At the PET-OMat-S (machine-learned potential) level, Co2Ag2In3Al3 (Pm, no. 6) shows a bulk modulus of 85 GPa.
According to PBEsol, Co3Ge2 (P-6m2, no. 187) has a bulk modulus of 190 GPa.
At the PBEsol level, LiAgSe (F-43m, no. 216) (in the LiAgS lattice) shows a bulk modulus of 93 GPa.
According to PET-OMat-S (machine-learned potential), Ga2AsBi (P-4m2, no. 115) (remark: doubtful: the cell is unstable against strain in DFT) has a bulk modulus of 43 GPa.
At the PET-OMat-S (machine-learned potential) level, Ni6SiTe2 (I4mm) shows a bulk modulus of 117 GPa.
At the PET-MAD-S 1.6 (machine-learned potential) level, CsCl-type InRh (in the ZrRh lattice) shows a bulk modulus of 101 GPa.
According to r²SCAN+D4, Se (P3121, no. 152) (remark: doubtful: it relaxed to a cell whose proportions differ from the given one's by over 8%) has a bulk modulus of 18 GPa. As measured, it has a bulk modulus of 9.1 GPa (hexagonal, 298 K).
At the MACE-MPA-0 (machine-learned potential) level, MgFeTe2 (P-4m2, no. 115) (remark: not the ground state) shows a bulk modulus of 42 GPa.
At the PET-OMat-S (machine-learned potential) level, BaCuFeAs2 (F222, no. 22) shows a bulk modulus of 48 GPa.
At the PBE level, KNa2PS4 (I-42m) shows a bulk modulus of 23 GPa.
According to r2SCAN, ordered Ga0.5Al0.5P (R3m, no. 160) has a bulk modulus of 90 GPa.
At the LAK level, zinc-blende GaAs (F-43m) shows a bulk modulus of 67 GPa. Experiment gives it a bulk modulus of 75.3 GPa (293 K).